Calculated properties

When the neutral point defect V_Zr (site 1 of 2) in monoclinic Zr2TaWC4 (P2/m, no. 10) (32-atom supercell, elemental reference states) is calculated with DFT (PBEsol), the ΔEf is 5.90 eV. We ran HSE06+D3 on an atomically thin sheet of rhombohedral TeSe2 (R-3m, no. 166) (thickness of 5 layers) and found that its mean NN distance is 2.789 Å, its vertical distance between the top and bottom atoms is 28.87 Å and its mean spacing of neighbouring layers is 6.399 Å.